Calculated properties

Hf7Ge(CN2)16 [C2] / r2SCANh / computed band gap with spin-orbit coupling: 3.38 eV / density: 3.72 g/cm³ / energy above competing phases: 67 meV/atom
ZnTiN2 (zinc titanium nitride) [P3m1] / r2SCAN / formation energy: -1.02 eV per atom